Calculated properties

Al4AuFe3 (P4/mmm, tetragonal) by r²SCAN -> R(450 nm) 43 %, R(550 nm) 47 %, R(633 nm) 52 %, R(650 nm) 52 %
AgY5Te4 (I4/m, tetragonal) by r2SCAN+rVV10 -> R(450 nm) 26 %, R(550 nm) 31 %, R(633 nm) 41 %, R(650 nm) 41 %
ordered LaIn0.2Ga0.8 (P4/mmm, tetragonal) by r²SCAN -> R(450 nm) 62 %, R(550 nm) 63 %, R(633 nm) 58 %, R(650 nm) 59 %
ScMn2O6 (P-31m, trigonal) by r2SCAN+U -> R(450 nm) 23 %, R(550 nm) 19 %, R(633 nm) 17 %, R(650 nm) 17 %
Ga3IrCa3Ge2 (P-62m, hexagonal) by r²SCAN -> R(450 nm) 50 %, R(550 nm) 53 %, R(633 nm) 49 %, R(650 nm) 48 %
Cu2PdAlSe4 (I-42m) by r²SCAN -> R(450 nm) 7 %, R(550 nm) 10 %, R(633 nm) 60 %, R(650 nm) 62 %
Pt6FeLi (Fm-3m, cubic) by r²SCAN -> R(450 nm) 67 %, R(550 nm) 70 %, R(633 nm) 70 %, R(650 nm) 71 %
Rh3MgC (Pm-3m, cubic) by r²SCAN -> R(450 nm) 53 %, R(550 nm) 63 %, R(633 nm) 59 %, R(650 nm) 58 %
AuPdNiSc (I-4m2, tetragonal) by r²SCAN -> R(450 nm) 48 %, R(550 nm) 55 %, R(633 nm) 56 %, R(650 nm) 57 %
Bi2Hg (I4/mmm, tetragonal) by r2SCAN+rVV10 -> R(450 nm) 66 %, R(550 nm) 77 %, R(633 nm) 77 %, R(650 nm) 76 %
Pd4Li15 (I-43d, cubic) by r²SCAN -> R(450 nm) 53 %, R(550 nm) 65 %, R(633 nm) 75 %, R(650 nm) 77 %
YHfRh (Imma) by r²SCAN -> R(450 nm) 50 %, R(550 nm) 51 %, R(633 nm) 54 %, R(650 nm) 54 %